pristine surface of amorphous Al2O3, Zn atom (bonded to 2 C, and to O and Al of the surface) of intact adsorbed ZnEt2, at a coverage of 0.90/nm² | r2SCAN+rVV10 (remark: one small patch, and a learned potential made the glass; at best metastable, as a reacted form is lower; a bond of the surface opens) | smallest bond length d(Zn–C): 1.98 angstrom | distance from Zn to its farthest bonded C neighbor: 2.16 angstrom | interatomic distance of the Zn-O bond (adsorbate to substrate): 2.07 angstrom | interatomic distance of the Zn-Al bond (adsorbate to substrate): 2.74 angstrom | z coordinate relative to the highest non-hydrogen atom of the slab without adsorbate: 0.9 angstrom